formula	symmetry	theory	remark	mixing enthalpy with respect to R-3m Bi2Se3 and R-3m Sb2Se3 [meV/atom]
Bi4Sb2Se9	P-1	rev-vdW-DF2	-	-0.627
Bi2Sb4Se9	P-1	PBEsol+D3(BJ)	doubtful: it includes the strain energy of another functional's geometry	3.189